DFT results

[PBEsol+D3(BJ)] CdZnSiO4 [No. 8], Au_Zn (3-fold site), substituted fraction x = 1/4 (remark: doubtful: it includes the strain energy of another functional's geometry): substitution energy E_sub = 4.60 eV
[DFT-LDA] LaAuO [P4/nmm], Zn substituting for Au, 1 in 16 (remark: doubtful: it includes the strain energy of another functional's geometry): substitution energy E_sub = 0.26 eV
[DFT (PBEsol)] YAuO [No. 129], La_Y, substituted fraction x = 1/8: substitution energy E_sub = 0.33 eV
[r2SCAN meta-GGA] Al2O3 (alumina) [No. 60], Sb_Al, substituted fraction x = 1/16: substitution energy E_sub = 7.89 eV
[DFT (PBEsol)] CoNi3Cu4 [P-4m2], Mn substituting for Co, 1 in 4: substitution energy E_sub = -0.48 eV
[r2SCAN meta-GGA] MgPt5As [No. 123], Li_Mg, substituted fraction x = 1/4: substitution energy E_sub = 1.14 eV
[N12] BaRh2P2 [No. 139], Ir_Rh, substituted fraction x = 1/10: substitution energy E_sub = 0.24 eV
[PET-MAD-S 1.6 (machine-learned potential)] Hf4AlP [No. 97], Ti_Hf, substituted fraction x = 1/16: substitution energy E_sub = 0.23 eV
[MACE-MPA-0 (machine-learned potential)] HfPd3Te7Se [No. 156], Pb_Pd (site 3 of 3), substituted fraction x = 1/9 (remark: doubtful: it includes the strain energy of another functional's geometry): substitution energy E_sub = 1.00 eV
[rSCAN] Hf5Ge3 [No. 193], Pb_Hf (8-fold site), substituted fraction x = 1/20 (remark: doubtful: it includes the strain energy of another functional's geometry): substitution energy E_sub = 3.38 eV
[DFT (PBEsol)] YbCuSb [P63/mmc], Pd substituting for Cu, 1 in 8: substitution energy E_sub = -0.90 eV
[DFT (PBEsol)] quadruple perovskite CeMn4Cu3O12, Li_Cu, substituted fraction x = 1/6: substitution energy E_sub = -2.77 eV
[HSE06 hybrid DFT] Ga4Al3P7 [No. 44], In_Ga (site 2 of 2), substituted fraction x = 1/8 (remark: doubtful: it includes the strain energy of another functional's geometry): substitution energy E_sub = 0.49 eV
[LAK] Zr5Pb3Sn [No. 193], Al_Sn, substituted fraction x = 1/4 (remark: doubtful: it includes the strain energy of another functional's geometry): substitution energy E_sub = -0.35 eV
[r²SCAN+D3(BJ)] W3MoSe8 [No. 187], Te_Se (site 4 of 4), substituted fraction x = 1/24: substitution energy E_sub = 0.90 eV
[AM05] VSi2 (vanadium disilicide) [No. 153], Bi_V, substituted fraction x = 1/9 (remark: doubtful: it includes the strain energy of another functional's geometry): substitution energy E_sub = 7.17 eV